Pt4CuAuIn2 (P4/nmm) (2 + 2 superlattice) was studied in TM (remark: doubtful: it includes the strain energy of another functional's geometry), where its enthalpy of formation equals -0.4 eV/atom.
Within RS-DDH, Cu2InGaO4 (R-3m) (1 + 1 superlattice) is found to have a theoretical E_gap of 2.2 eV.
Within DFT (LDA), MoP (P6_3/mmc) is found to have an electronic DOS in a window of about ±0.4 eV centered on the Fermi energy of 0.407 states/eV per atom.
TlPbSeBr (R3m) was studied in rev-vdW-DF2, where its hole effective mass m_h* harmonically averaged over directions equals 0.384 m_e.
PbSnTe2 (P-6m2) ((4+4) SL) was studied in DFT-PBEsol, where its electronic DOS in a window of about ±0.4 eV centered on the Fermi energy equals 0.185 states/eV per atom.
GaHg3Sr4 (Pmm2) was studied in DFT-r2SCAN, where its mean atomic volume equals 33 Å³/atom.
BiBa2SbO6 (Cm) ((2+2) SL) was studied in SevenNet-0 (machine-learned potential), where its enthalpy of formation equals -2.0 eV/atom.
BiHgAs (R3m) was studied in PET-OMAD-S (machine-learned potential), where its mean atomic volume equals 27 Å³/atom.
Within DFT-r2SCAN, PtNiO4 (P-3m1) ((1+1) SL) (remark: doubtful) is found to have a mean clamped-ion dielectric constant of 11.16 and a long-wavelength index of refraction (isotropic average) of 3.341.
FeRh3 (P6_3/mmc) was studied in TM, where its total magnetic moment per atom equals 0.9 μ_B/atom.
Within DFT-HSE06, PtMnSe2S2 (P2_1/m) ((2+2) SL) is found to have a largest atomic spin magnetic moment of 3.688 μB.
NiCoPdPt3Si6 (Pm) was studied in HSE12s, where its electronic DOS in a window of about ±0.4 eV centered on the Fermi energy equals 0.112 states/eV per atom.
Hf2V2FeRuNi2 (Pmm2) (1 + 1 superlattice) was studied in DFT-r2SCAN, where its mean atomic volume equals 14 Å³/atom.
SnAuCu (I4/mmm) was studied in LDA (VWN), where its theoretical E_gap equals 0.0 eV.
Within TM, an isolated sheet of Ti2PSe2 (remark: doubtful: it includes the strain energy of another functional's geometry) is found to have an enthalpy of formation of -1.2 eV/atom.
Within DFT-PBEsol, WVO4 (Pmn2_1) ((2+2) SL) (remark: doubtful) is found to have a mean atomic volume of 11 Å³/atom.
Within PBEsol+U+SOC, NdSeF (P4/nmm) is found to have a largest atomic spin magnetic moment of 2.818 μB and a max. abs. orbital moment on a single atom of 1.912 μB.
Within BEEF-vdW, ZrTaNbN (P21/m) (2 + 2 superlattice) is found to have an optical reflectance for 589 nm light of 58.98 %, a n(589 nm) of 2.628, an absorption index k at 589 nm of 3.531, a n(193 nm) of 1.572 and an absorption index k at 193 nm of 2.308.
HgBaO2 (R-3m) was studied in DFT-HSE06, where its theoretical E_gap equals 3.8 eV.
GeS2 (P4_2/nmc) was studied in rev-vdW-DF2, where its enthalpy of formation equals -0.4 eV/atom. As measured, GeS2 (phase not stated) has a formation enthalpy of -125.4 kJ/mol (298 K).
Within DFT-HSE06, an isolated sheet of Ga2Mn2Se5 (remark: not the ground state; doubtful) is found to have a theoretical E_gap of 0.6 eV.
Within DFT-PBEsol, FeV2 (I4/mmm) is found to have a mean atomic volume of 12 Å³/atom.
AlFe3Si2 (P4/mmm) was studied in DFT-HSE06, where its theoretical E_gap equals 0.0 eV.
Within DFT-r2SCAN, Ni2MnHfLu (Pmmn) ((2+2) SL) is found to have an electronic DOS in a window of about ±0.4 eV centered on the Fermi energy of 0.732 states/eV per atom, a spin polarisation of the electronic states near the Fermi level of -15.22 % and a largest atomic spin magnetic moment of 3.766 μB.
BiAg (Pmma) was studied in DFT-r2SCAN (remark: doubtful), where its n(589 nm) equals 2.019.
Within RPA@r2SCAN, Cu3Au-type SnNi3 is found to have an enthalpy of formation of -0.2 eV/atom. As measured, SnNi3 (MgCd3 type, P63/mmc) has a formation enthalpy of -24.6 kcal/mol, or -0.267 eV/atom (298 K).
Within DFT-PBEsol, Lu (P6_3/mmc) is found to have an electronic DOS in a window of about ±0.4 eV centered on the Fermi energy of 1.466 states/eV per atom.
PtRuMo2Si2 (Pmc2_1) ((1+1) SL) was studied in SOGGA (remark: doubtful: it includes the strain energy of another functional's geometry), where its enthalpy of formation equals -0.5 eV/atom.
HfZrInN (P2/c) (2 + 2 superlattice) was studied in MS0, where its electronic DOS in a window of about ±0.4 eV centered on the Fermi energy equals 0.382 states/eV per atom.
Within rev-vdW-DF2, MoWAsPBr2 (P3m1) ((2+2) SL) is found to have an enthalpy of formation of -0.2 eV/atom.
MnCaO2 (Pmmm) ((3+3) SL) was studied in DFT-r2SCAN, where its average distance between Mn and its 6 nearest neighbours equals 2.271 angstrom.
Ti6InSn (Pmm2) (1 + 1 superlattice) was studied in MACE-MPA-0 (machine-learned potential), where its mean atomic volume equals 18 Å³/atom.